theta-tantalum nitride (P-6m2); AM05; density of states within about 0.4 eV of the Fermi level 0.063 states/eV per atom
rhombohedral SrNi2Ge (R-3m); PBEsol; density of states within about 0.4 eV of the Fermi level 0.618 states/eV per atom
α-silver gallium oxide (R-3m); LDA (remark: doubtful: it includes the strain energy of another functional's geometry); energy of formation -1.6 eV/atom
orthorhombic NiPtGe4 (P21212), (2+2) SL; r2SCAN; density of states within about 0.4 eV of the Fermi level 0.362 states/eV per atom